Computed values

compound & symmetry & system & method & average nearest-neighbour interatomic distance [Å] & extent of the slab's atomic coordinates along the surface normal [Å] & minimum interatomic distance [Å] \\
\hline
CaMgAu2 & P4/mmm & (110) surface, 9.7 Å film & DFT-r2SCAN & 2.869 & 7.768 & 2.766 \\
Ge2Te3 & R-3m & (11-20) surface, 10.1 Å film & DFT-PBEsol & 2.709 & 8.579 & 2.608 \\
Ba1 Cu2 Se2(11-20) & P-3m1, No. 164 & slab thickness = 10.4 Å & DFT-HSE06 & 2.587 & 8.798 & 2.376 \\
CuAsTe3 & Cmc21 & (010) surface, 9.3 Å film & DFT-r2SCAN & 2.564 & 8.309 & 2.545 \\
In1 Pd3(0001) & P6_3/mmc, No. 194 & slab thickness = 6.8 Å & DFT-r2SCAN & 2.790 & 4.517 & 2.786 \\
Al1 In3 N3 P1(010) & Cm, No. 8 & slab thickness = 7.1 Å & DFT-r2SCAN & 1.937 & 6.205 & 1.657 \\
ordered Sr0.8Ca0.2Te(110) & I4/mmm, No. 139 & slab thickness = 13.1 Å & DFT-HSE06 & 3.253 & 10.18 & 3.115 \\
Bi1 Cs1 Na2(10-11) & P-3m1, No. 164 & slab thickness = 8.9 Å & DFT-HSE06 & 3.280 & 9.536 & 3.056 \\